DFT-LDA run on GdBi in Fm-3m, +1.6% biaxial strain in the (111) plane (remark: doubtful) finished: D(E) averaged from about 0.2 eV below to about 0.2 eV above E_F = 0.162 states/eV per atom, spin polarization near the Fermi level = 15.54 %
r²SCAN run on wurtzite Si0.5Ge0.5, ε_biax = +1.2% in the (0001) plane finished: energy relative to the unstrained structure = 3.870 meV/atom, average in-plane stress (σ_xx + σ_yy)/2 (tensile > 0) = 2.510 GPa